DFT results

crystal; case; functional; remark; result
low-density a-InGaZnO₄ model with ρ = 5.53 g·cm⁻³; "Ga atom (bonded to 4 O; 2.85 Å from the defect) at an O vacancy holding two H (charge +2; as one H on metal and a hydroxyl; the missing O was bonded to 2 In and 2 Zn; nearest metals In at 1.9 Å, In at 2.1 Å, Zn at 2.4 Å, Zn at 3.1 Å and Ga at 3.6 Å)"; LAK on r2SCAN geometries; "such values missed their lab check; a learned potential made the glass"; ⁷¹Ga quadrupole coupling constant (C_Q) -15.6 MHz
amorphous In-Ga-Zn oxide (In:Ga:Zn = 2:2:1); "Ga atom (bonded to 4 O; 3.45 Å from the defect) at interstitial H (charge -1; as H on metal; nearest metals Zn at 1.6 Å, In at 2.0 Å, In at 3.3 Å, Ga at 3.4 Å and In at 3.6 Å)"; r²SCAN; "such values missed their lab check; a learned potential made the glass; usually not the lowest form at this charge; includes a lasting rearrangement of the glass; the sign means little, as η is near 1"; "⁷¹Ga quadrupole coupling constant (C_Q) -17.6 MHz; electric-field-gradient (EFG) asymmetry η 0.92"
non-crystalline In–Ga–Zn oxide with [In]:[Ga]:[Zn] = 3:1:2; "Ga atom (bonded to 4 O; 3.82 Å from the defect) at an O vacancy (charge 0; the missing O was bonded to 1 In and 3 Zn; nearest metals In at 1.7 Å, Zn at 2.0 Å, Zn at 2.3 Å, Zn at 2.5 Å and Zn at 3.4 Å)"; LAK on r2SCAN geometries; "such values missed their lab check; a learned potential made the glass; it may ionize in a larger cell"; ⁷¹Ga quadrupole coupling constant (C_Q) 15.6 MHz
amorphous In-Ga-Zn oxide (In:Ga:Zn = 2:3:1); Ga atom (bonded to 4 O at 1.84 to 2.00 Å), defect-free, quenched sample 1; r²SCAN; "such values missed their lab check; a learned potential made the glass; the sign means little, as η is near 1"; "⁷¹Ga quadrupole coupling constant (C_Q) -18.1 MHz; electric-field-gradient (EFG) asymmetry η 0.96"